Calculations on the dipolar dissociation (DD) channel e⁻ + MoSF → S⁻ + [MoF]⁺ + e⁻ (gas phase) with ωB97M-V//ωB97X-D3(BJ) (remark: not checked against measurements; unsure, as CCSD(T) disagrees) yield a thermochemical threshold energy at 0 K of 10.18 eV.